Simulation summary

compound; space group; theory; theoretical band gap [eV]
Al2InP2As; I-4m2; GW (G₀W₀@PBE); 2.13